According to r²SCAN, an O atom (bonded to 1 In and 3 Zn at 1.95 to 2.10 Å) in amorphous In-Ga-Zn oxide (In:Ga:Zn = 2:1:2) (defect-free, quenched sample 4) (remark: such values missed their lab check; a learned potential made the glass) has a C_Q (e²qQ/h) of ¹⁷O of -2.04 MHz and an asymmetry ηQ of the quadrupole coupling tensor of 0.82. According to r²SCAN-D4//ωB97X-D3(BJ), the gas-phase reaction Si(CH3)3(NHSi(CH3)3) + SiH(OSiH3)3 → Si(CH3)3(Si(OSiH3)3) + Si(CH3)3(NH2) (second reactant: a molecular model of a hydride; surface modeled: silica) (remark: not checked against measurements) has an enthalpic barrier at 298 K from infinitely separated reactants along the singlet reaction path of 215.4 kJ mol⁻¹.